Calculations on the etch step (*O)3Si(CH3) + HCl(g) → (*O)3SiCl + CH4(g) (HCl replacing CH3) on α-cristobalite SiO2(101) with 4.9 Si-CH3 per nm² (1.63 nm² cell) with rev-vdW-DF2//r²SCAN+rVV10 (remark: not checked against measurements) yield a reactant adsorption energy (negative if bound) of -0.32 eV, a ΣE(isolated products) − ΣE(isolated reactants) of -1.03 eV, a reaction energy from separated reactants to adsorbed products of -1.11 eV and an energy required to desorb the volatile reaction product of 0.08 eV.